DFT results

With rev-vdW-DF2, we obtain for MoO2(acac)2 adsorbed on Mo(110) precovered with 14.3 Al per nm² (1.75 nm² cell, acac: acetylacetonate) (remark: this method missed its lab check on clean surfaces) an adsorption energy (negative if bound) of -5.09 eV.